Computed values

DFT-r2SCAN predicts that NaCo(CO3)2 (R-3, No. 148) (no spin) has a shear modulus of 53 GPa and a Young's modulus of 130 GPa. DFT-PBE predicts that PrFe2Si2 (I4/mmm, No. 139) has a shear modulus of 80 GPa and a Young's modulus of 196 GPa. DFT-r2SCAN predicts that LiMgPt2 (I4/mmm, No. 139) has a shear modulus of 52 GPa and a Young's modulus of 137 GPa. DFT-r2SCAN gives ZrCoSn (P-62m, No. 189) (no spin) a shear modulus of 72 GPa and a Young's modulus of 187 GPa.